Computed values

With PET-MAD-S 1.6 (machine-learned potential), we obtain for CaLaNS (R3m, rhombohedral) a volume of 20.5 Å³/atom.

Calculations on ZrTiAg (I4mm) with DFT (LDA) (remark: without LO-TO splitting) yield a highest zone-center phonon of 257 cm-1.

With PET-OMat-S (machine-learned potential), we obtain for TaW2S2Se4 (P3m1, trigonal) (remark: doubtful: it includes the strain energy of another functional's geometry) a formation energy of -0.52 eV/atom.

Calculations on MgZn3Se4 (Pm, monoclinic) with DFT-r2SCAN yield a density of 4.712 g/cm³, a mean distance to the nearest neighbour of 2.465 Å, a lattice constant a of 6.642 Å, a lattice constant b of 4.048 Å, a lattice constant c of 7.030 Å and a β of the conventional cell of 90.03 °.